Calculated properties

We ran HISS on Zr4Co4ZnAg in C2/m and found that its D(E) averaged from about 0.4 eV below to about 0.4 eV above E_F is 0.459 states/eV per atom.
When CdSn4S2Se3 in R3m is calculated with LDA, the calculated min. direct gap is 0.649 eV.